First-principles data

Within ωB97M-V//ωB97X-D3(BJ), the gas-phase dissociative ionization e⁻ + Zr(NMe2) → Zr + NMe2⁺ + 2 e⁻ (remark: not checked against measurements; a ground state's spin is unsure; an atom's spin-orbit lowering may be too small; the ion is taken intact, though it has a lower isomer) is found to have a thermodynamic threshold (T = 0 K) of 12.24 eV.
the reaction Mo(PhMe)2* + O* → Mo(cyclo[C(CH2)CHCHCHCHCH])(PhMe)* + OH* on Mo(110) was studied in optB88-vdW//rev-vdW-DF2 (remark: this method puts whole depositions too far uphill), where its reaction energy with each species adsorbed separately equals -2.11 eV.
The reaction Ru(EtCp)(NC4H4) → RuC11H13N(H)* (in which the surface's O-H bond parts, with what it took from the surface in brackets; Ru(EtCp)(NC4H4) = (ethylcyclopentadienyl)(pyrrolyl)ruthenium) on W native oxide, modeled as a-WO3 with 4.1 OH/nm² (1.46 nm² surface unit cell) was studied in r²SCAN+rVV10 (remark: one patch of a glass that a learned potential made), where its bond distance of the new N-H bond in the final state equals 1.05 Å.
The etch step (*CH2)(*O)2SiF + CH3F(g) → (*O)2SiF2 + *CH2(CH3) (CH3F breaking the Si-C back bond; CH2 in place of one of the site's O neighbours) on α-cristobalite SiO2(101) with a single-silanol density of 4.9 × 10^14 cm⁻² (surface unit cell of 1.63 nm²) was studied in ωB97M-V//r²SCAN+rVV10 (remark: r2SCAN+rVV10 missed its lab check on barriers), where its intrinsic activation energy (relative to the adsorbed reactant) equals 3.47 eV and its energy of the TS referenced to the separated reactants equals 3.13 eV.
Within r2SCAN, fluorine substituting for oxygen in amorphous InGaZnO4 (O site with d(O–Ga) = 1.83 Å and d(O–In) = 2.11, 2.18, 2.27 Å in the defect-free cell, εF at CBM, μ = ½E(F2) and ½E(O2)) (remark: a learned potential made the glass; not checked against measurements; one site in one model) is found to have an E_form, charge state +1 of -0.91 eV.
the gas-phase dissociative electron attachment e⁻ + tBuCOOH → (CH3)3CCO + OH⁻ (parent molecule: pivalic acid) was studied in ωB97M-V//ωB97X-D3(BJ) (remark: not checked against measurements), where its thermodynamic threshold (T = 0 K) equals 2.92 eV.
A Ga atom (bonded to 4 O; 3.28 Å from the defect) at an O vacancy holding one H (charge -1; as H on metal; the missing O was bonded to 1 In, 2 Ga and 1 Zn; nearest metals Ga at 1.6 Å, In at 1.8 Å, Ga at 2.1 Å, Zn at 2.6 Å and Zn at 3.6 Å) in amorphous In-Ga-Zn-O (In:Ga:Zn = 1:2:1) was studied in r2SCAN (remark: not checked against measurements; a learned potential made the glass; metals trap two of the electrons, and in HSE06 such forms are almost never as stable as charge +1; without the cell's charged background, about 0.2 eV higher per unit of positive charge; with the core hole its sign may differ), where its Ga 1s BE shift (initial state only) vs. mean Ga BE of the defect-free film equals -0.13 eV and its defect-induced initial-state shift in the Ga 1s binding energy of the same atom equals 0.02 eV.
Within r²SCAN-D4//ωB97X-D3(BJ), dissociative electron attachment to gas-phase YHCl2 yielding YHCl⁻ + Cl (remark: not checked against measurements) is found to have a thermodynamic threshold (T = 0 K) of 4.42 eV.
Within harmonic transition-state theory on optB88-vdW//rev-vdW-DF2, H–O bond cleavage in adsorbed OH on Ru(10-15), leaving H* and O* (remark: the same calculation in rev-vdW-DF2 missed its lab check on barriers) is found to have a lg(k_fwd/s⁻¹) at 200 °C of 4.7, a lg(k_fwd/s⁻¹) at 300 °C of 6.1, a lg(k_fwd/s⁻¹) at 400 °C of 7.2 and a log₁₀(k_−1/s⁻¹), reverse step, per site with θ = 1 for each reacting adsorbate, T = 300 °C of 2.2.
Within transition-state theory on RPBE//r²SCAN+rVV10, the etch step *AlCl2 + *Cl → AlCl3(g) (the Al is an adatom, and takes Cl from the terrace) on RuAl(110) with 4.0 Cl per square nanometre adsorbed on its terrace (surface unit cell of 1.00 nm²) (remark: not checked against measurements; its electronic state is in doubt; r2SCAN+rVV10's magnetism here may be an artefact; the products lie above the transition state) is found to have a log10 of the rate constant for crossing the barrier (in s⁻¹) at 25 °C of 8.6, a log10 of the rate constant for crossing the barrier (in s⁻¹) at 250 °C of 10.4 and a log10 of the rate constant for crossing the barrier (in s⁻¹) at 600 °C of 11.3.
Within transition-state theory on r²SCAN+rVV10 (no better than guessing on published processes), the initial uptake of (cyclopentadienyl)tris(dimethylamido)hafnium after the inhibitor iodoethane (100 Pa; a layer with a one-molecule gap in each cell wherever it stays) on clean Ru(0001) compared with amorphous HfO2 with an OH density of 6.7 nm⁻² (under 10 Pa of precursor) (remark: this method missed its lab check on sticking probabilities; first steps on ideal surfaces, not a film's selectivity; one patch of a glass that a learned potential made; this approach missed its lab check on selectivity; uptake on Ru(0001) may be too high) is found to have a log10 uptake rate on Ru(0001) minus log10 uptake rate on HfO2 at 150 °C of 0.0, a log10 uptake rate on Ru(0001) minus log10 uptake rate on HfO2 at 250 °C of 0.6 and a log10 uptake rate on Ru(0001) minus log10 uptake rate on HfO2 at 350 °C of 1.8.
a rhodium vacancy on the (110) face of fcc rhodium (larger periodic cell containing 160 sites, ideal bulk-truncated surface) was studied in PBEsol (remark: not checked against measurements), where its formation energy referenced to the bulk equals 0.60 eV.
Within transition-state theory on optB88-vdW//r²SCAN+rVV10, the reaction BuSH → SBu* + H* (by S-H scission, opening one of the surface's Si-Si bonds; BuSH = butanethiol) on Si(100)-(2×1) with one Si–OH and one Si–H per dimer and all Si–OH sites along the same edge of the row (surface cell area 1.18 nm², p = 10 Pa) (remark: r2SCAN+rVV10 missed its lab check on sticking probabilities; with estimated vibrations) is found to have a decadic logarithm of the rate coefficient in s⁻¹ for reaction out of the adsorbed state at 250 °C of -3.4.
H at an interstitial site in a-Ga2O3 (180-atom supercell, sample 7) was studied in HSE06 (remark: a learned potential made the glass; the activation energy is too high, to judge by measurements), where its long-range migration barrier from the lowest-energy site, charge state +1 equals 1.30 eV.
Within transition-state theory on r²SCAN+rVV10, the reaction Ga (adatom) + Al (top layer) → Ga (top layer) + Al (adatom) (an adatom's exchange into the top layer) on clean AlAs (110) facet (surface cell area 1.36 nm²) (remark: not checked against measurements) is found to have a log10 of the rate constant in s⁻¹ at 400 °C of 1.8, a log10 of the rate constant in s⁻¹ at 550 °C of 3.8 and a log10 of the rate constant in s⁻¹ at 700 °C of 5.2.
Within r²SCAN+rVV10, adsorbed Ru cluster of size n = 6 on Pt(111) (no chemical reaction with the support) (remark: this method missed its lab check; the program warned about an electronic state; its magnetic state differs between methods) is found to have an energy of the heaped or upright form less the flat-lying form of 0.51 eV.
SnO2 (P42/mnm) with Ge on 6.25% of the Sn sites (1.7×10²¹ cm⁻³) (periodic array of neutral dopants, at the undoped r2SCAN lattice, site symmetry mmm) was studied in r2SCAN (remark: not checked against measurements), where its mean bond distance between the germanium atom and its first neighbours equals 1.946 Å, its distance of Ge from the ideal lattice position equals 0.00 Å and its average bond length of the replaced host atom before doping equals 2.064 Å.
free-standing hexagonal BN monolayer with one B atom replaced by Mo was studied in dielectric-dependent range-separated hybrid r²SCAN (remark: such values missed their lab check), where its (1+/0) defect level above the top of the valence band equals 1.87 eV and its charge-state transition energy E(+1/0) on the absolute vacuum scale equals -5.97 eV.
the gas-phase dissociation PtMe2(cod) → PtMe(cod) + CH3 (cod: 1,5-cyclooctadiene) was studied in B2GP-PLYP-D3(BJ)//ωB97X-D3(BJ) (remark: not checked against measurements), where its 0 K bond dissociation energy equals 3.08 eV.
Within harmonic transition-state theory on RPBE//rev-vdW-DF2, the reaction dmap* + NH3* → Hdmap* + NH2* on Cu(111) (Hdmap: 1-dimethylamino-2-propanol, dmap: 1-dimethylamino-2-propoxide) is found to have a log10 of the forward reaction rate per site in s⁻¹ at unit coverages and 200 °C of 3.7, a log10 of the forward reaction rate per site in s⁻¹ at unit coverages and 300 °C of 5.1, a log10 of the forward reaction rate per site in s⁻¹ at unit coverages and 400 °C of 6.1 and a log₁₀(k_−1/s⁻¹), reverse step, per site with θ = 1 for each reacting adsorbate, T = 300 °C of 10.0.
wurtzite-type GaN with dysprosium substituted on 4.17% of the cation sites (fully relaxed, single Ga46Dy2N48 SQS, single domain) was studied in LDA (remark: not checked against measurements), where its e33 equals 0.91 C/m2, its e31 equals -0.48 C/m2, its e15 equals -0.33 C/m2 and its e31,f equals -0.74 C/m2.
One H2O molecule in amorphous phase of HfSiO4 was studied in transition-state theory on rev-vdW-DF2 on r²SCAN+rVV10 geometries (remark: not checked against measurements; a learned potential made the glass; may hold only below about 10^-9 Pa; for the intact gas, which may also react with the glass; uncertain by an order of magnitude or more; a real film may be far more permeable; in some cells a lower path may be missing, or the barrier is only a lower bound for its path, or the gas only turns or shifts at the saddle, or one of the path's saddles is unconfirmed, so the barrier may be too low), where its log10 permeability in mol/(m s Pa) at 25 °C (dilute-gas limit, median of 5 cells) equals -27.0.
Within rev-vdW-DF2, an ordered monolayer of the thiol C10H5F17S (R-SH → RS* + ½ H2, R = 1H,1H,2H,2H-perfluorodecyl) on bare Ag(111) (2.78 molecules per nm², 1 per cell) (remark: this kind of calculation missed its lab check; without the metal adatoms that real thiolates bind; such tilts were far too large) is found to have a tail-group tilt (from surface normal) of 50 deg.
Within r²SCAN on HSE06 geometries, C on Si's site next to a vacancy of N in beta-Si3N4 (P63/m) (charge -2, spin 1/2, on the N site with 3 Si at a mean 1.74 Å, about C1 symmetry, nucleus: Si with 3 N at 1.80 to 2.03 Å and 1 C at 1.97 Å, 1.97 Å from the atom with the most spin) is found to have a net spin within the atom's Voronoi cell of 0.018 electrons.